Q: What does r²SCAN give for Na3LiSn2O6 (C2/m, No. 12)?
A: The energy above hull (E_hull) is 20 meV/atom, the cohesion energy is 4.31 eV atom⁻¹, the mass per unit volume is 4.90 g/cm³ and the SOC-corrected formation energy is -1.943 eV atom⁻¹.

Q: What does r²SCAN give for La5PdCu2 (I4/mcm, No. 140)?
A: The principal component of the electric field gradient at the palladium site is -7.33 ×10²¹ V/m², the EFG asymmetry (Pd) is 0.00, the unsigned quadrupole coupling constant (QCC) of Pd is 117 MHz, the highest Pd NQR frequency is 35.1 MHz, the principal component of the electric field gradient at the copper site is 5.44 ×10²¹ V/m² and the EFG asymmetry (Cu) is 0.33.

Q: What does r²SCAN give for YZr2Rh2 (I4/mmm)?
A: The Y 4d PDOS per atom integrated over occupied states is 1.8, the yttrium 4d band centre (filled states only, Fermi level at zero) is -1.81 eV, the Zr 4d PDOS per atom integrated over occupied states is 3.0, the zirconium 4d band centre (filled states only, Fermi level at zero) is -2.10 eV, the Rh 4d PDOS per atom integrated over occupied states is 8.3 and the rhodium 4d band centre (filled states only, Fermi level at zero) is -2.92 eV.

Task: estimate the r²SCAN result for Co2FeSi (Fm-3m, No. 225).
Answer: Co 3d PDOS per atom integrated over occupied states 7.9, cobalt 3d band centre (filled states only, Fermi level at zero) -3.04 eV, Fe 3d PDOS per atom integrated over occupied states 6.6, iron 3d band centre (filled states only, Fermi level at zero) -4.06 eV, Si 3p PDOS per atom integrated over occupied states 3.3 and silicon 3p band centre (filled states only, Fermi level at zero) -5.23 eV